First-principles data

compound & case & method & remark & thermochemical threshold at 0 K [eV] \\
\hline
electron-attachment-induced cleavage of vapor-phase SiHClBrI into neutral SiHBrI and the atomic chlorine anion & - & r2SCAN-D4//ωB97X-D3(BJ) & not checked against measurements & 0.84 \\
gas-phase dissociative ionization e⁻ + AlMe(NMe2)2 → AlMe(NMe2) + NMe2⁺ + 2 e⁻ & - & ωB97M-V//ωB97X-D3(BJ) & not checked against measurements; a ground state's spin is unsure; the ion is taken intact, though it has a lower isomer & 12.83 \\
gas-phase dissociative ionization e⁻ + SnF4(OMe2) → SnF4 + Me2O⁺ + 2 e⁻ & - & r2SCAN-D4//ωB97X-D3(BJ) & not checked against measurements & 10.41 \\
gas-phase dissociative electron attachment e⁻ + Mo(EtCp) → Mo + EtCp⁻ & - & PBE0-D3(BJ)//ωB97X-D3(BJ) & not checked against measurements & 0.50 \\
gas-phase dissociative ionization e⁻ + Mo(NtBu)2Cl → Mo(NtBu)2 + Cl⁺ + 2 e⁻ & - & ωB97M-V//ωB97X-D3(BJ) & not checked against measurements; a ground state's spin is unsure & 17.75 \\
dissociative (e,2e) reaction of gas-phase CCl₃I leading to neutral CCl₃ and the I⁺ ion & - & ωB97M-V//ωB97X-D3(BJ) & - & 11.88 \\
gas-phase dissociative electron attachment e⁻ + AlCl(NHtBu) → Al(NHtBu) + Cl⁻ & - & B2GP-PLYP-D3(BJ)//ωB97X-D3(BJ) & not checked against measurements & -0.16 \\
electron-induced dipolar dissociation of gaseous C₂H₅Cl into H⁻ and CH₃CHCl⁺ & parent molecule: chloroethane & B2GP-PLYP-D3(BJ)//ωB97X-D3(BJ) & not checked against measurements & 11.33 \\
the gas-phase dissociative ionization e⁻ + TaCl5(NMe3) → TaCl5⁺ + NMe3 + 2 e⁻ & - & PBE0-D3(BJ)//ωB97X-D3(BJ) & not checked against measurements & 11.14 \\
W⁺ + Cl⁻ ion-pair channel in gas-phase electron–WCl collisions & - & CCSD(T)//ωB97X-D3(BJ) & not checked against measurements; includes a large, rough spin-orbit shift & 8.26 \\
the gas-phase dissociative electron attachment e⁻ + TaH2F → TaH2 + F⁻ & - & r2SCAN-D4//ωB97X-D3(BJ) & not checked against measurements; a ground state's spin is unsure & 3.60 \\
electron-induced dipolar dissociation of gaseous NHCl into H⁻ and NCl⁺ & - & r2SCAN-D4//ωB97X-D3(BJ) & not checked against measurements & 13.53 \\